Formula  Space group  System  Method  Remark  Principal ²⁷Al hyperfine value (smallest in size) [MHz]  Principal ²⁷Al hyperfine value (middle in size) [MHz]  Principal ²⁷Al hyperfine value (largest in size) [MHz]
wurtzite AlN  P6_3mc, no. 186  magnesium–calcium complex (Mg_Al–Ca_Al), charge +1, spin 3/2, about Cs symmetry, nucleus: Al with 4 N at 1.86 to 1.90 Å, 5.24 Å from the atom with the most spin, mean of 2 alike  HSE06  a state with opposed spins is lower; the ground state is unsure; the isotropic part lacks core polarization  -8.58  -9.42  -9.59